Calculated properties

G0W0@ωB97X-D3(BJ)//ωB97X-D3(BJ) gives gaseous Al(iBu) (name: isobutylaluminium) (remark: not checked against measurements) a binding energy of occupied level 8 (counted from the highest, with levels of like energy grouped) of 15.0 eV, a binding energy of occupied level 9 (counted from the highest, with levels of like energy grouped) of 16.0 eV, a binding energy of occupied level 10 (counted from the highest, with levels of like energy grouped) of 18.6 eV, a binding energy of occupied level 11 (counted from the highest, with levels of like energy grouped) of 21.5 eV, a binding energy of occupied level 12 (counted from the highest, with levels of like energy grouped) of 22.4 eV and a binding energy of occupied level 13 (counted from the highest, with levels of like energy grouped) of 25.3 eV.